DFT results

the reaction Pt(CH2CHCH2)* → Pt* + CH2CHCH2* on Pt(111) by r2SCAN+rVV10//rev-vdW-DF2 (remark: the same calculation in rev-vdW-DF2 missed its lab check) => activation energy (Ea) relative to the adsorbed reactant state 0.65 eV
monoclinic ZrO2 (P21/c, no. 14), oxygen vacancy adjacent to yttrium at the zirconium position, charge 0, spin 1/2, on the O site with 3 Zr at a mean 2.09 Å, about C1 symmetry, nucleus: O with 3 Zr at 2.11 to 2.30 Å and 1 Y at 2.29 Å, 4.52 Å from the atom with the most spin by r2SCAN on HSE06 geometries => ¹⁷O quadrupole coupling constant 1.48 MHz, spin density integrated over the atom's Voronoi cell 0.045 electrons